Computed values

DD-r²SCAN run on HfZrO4 (Pc), N on O's site, on the O site with 2 Hf + 1 Zr neighbours at a mean 2.11 Å, net spin 1 μB at charge +2 and 0 μB at charge +1, in a metastable form at charge +1 (remark: such values missed their lab check) finished: vertical emission energy if radiative (electron capture at charge +2) = 2.51 eV, vertical photoionization energy (electron release from charge +1) = 5.06 eV
HISS run on monoclinic HfO2 (P21/c), Ba on Hf's site next to a vacancy of O, on the O site with 3 Hf neighbours at a mean 2.08 Å, net spin 1 μB at charge +1 and 0 μB at charge 0 (remark: one charge is never the lowest (negative U); such values missed their lab check) finished: vertical emission energy if radiative (electron capture at charge +1) = 3.94 eV
HSE06 run on 3C-SiC (F-43m, no. 216), gold dopant on a silicon site, overall spin moment 1 μB when the defect charge is +2, 2 μB when it is +1 (remark: such energies were too low in their lab check) finished: vertical emission energy if radiative (electron capture at charge +2) = 1.92 eV, vertical photoionization energy (hole release from charge +2) = 0.31 eV
HSE06 run on diamond (C), single vacancy paired with a substitutional magnesium impurity, overall spin moment 1 μB when the defect charge is +1, 0 μB when it is 0 (remark: the spin is unsure; may be a broken-symmetry spin state; such energies were too low in their lab check) finished: vertical emission energy if radiative (electron capture at charge +1) = 4.80 eV, vertical photoionization energy (electron release from charge 0) = 5.05 eV, vertical emission energy if radiative (hole capture at charge 0) = 0.24 eV, vertical photoionization energy (hole release from charge +1) = 0.50 eV
HSE06 run on diamond cubic Si (Fd-3m, no. 227), substitutional boron impurity paired with a substitutional aluminum impurity, overall spin moment 1 μB when the defect charge is -1, 0 μB when it is -2 (remark: the pair isn't bound at some charges; such energies were too low in their lab check) finished: vertical emission energy if radiative (electron capture at charge -1) = 0.53 eV, vertical photoionization energy (hole release from charge -1) = 0.61 eV
DD-r²SCAN run on wurtzite GaN, tantalum interstitial, net magnetization 1 μB (q = +2), 0 μB (q = +1), metastable geometry for q = +2 (remark: the same atoms are lower as another defect; such values missed their lab check) finished: vertical emission energy if radiative (electron capture at charge +2) = 0.65 eV, vertical photoionization energy (electron release from charge +1) = 2.27 eV, vertical emission energy if radiative (hole capture at charge +1) = 1.42 eV, vertical photoionization energy (hole release from charge +2) = 3.04 eV
r2SCAN run on theta-Al2O3, aluminum vacancy, Al site surrounded by 4 O atoms averaging 1.77 Å away, m_tot(q = -1) = 2 μB, m_tot(q = -2) = 1 μB, q = -2 not in its ground-state configuration (remark: such energies were too low in their lab check) finished: vertical emission energy if radiative (electron capture at charge -1) = 3.20 eV, vertical photoionization energy (electron release from charge -2) = 4.84 eV, vertical emission energy if radiative (hole capture at charge -2) = 0.73 eV, vertical photoionization energy (hole release from charge -1) = 2.37 eV
HSE06 run on monoclinic ZrO2, arsenic dopant on an oxygen site, O site surrounded by 3 Zr atoms averaging 2.09 Å away, m_tot(q = +6) = 1 μB, m_tot(q = +5) = 0 μB, q = +6 not in its ground-state configuration (remark: it has rearranged away from the named sites; one charge is never the lowest (negative U); an unsure charge correction; such energies were too low in their lab check) finished: vertical emission energy if radiative (electron capture at charge +6) = 3.96 eV
r2SCAN run on ZB GaAs, hydrogen interstitial paired with an oxygen dopant on an arsenic site, overall spin moment 0 μB when the defect charge is +2, 1 μB when it is +1 (remark: one charge is never the lowest (negative U); such energies were too low in their lab check) finished: vertical emission energy if radiative (electron capture at charge +2) = 0.17 eV, vertical photoionization energy (hole release from charge +2) = 0.79 eV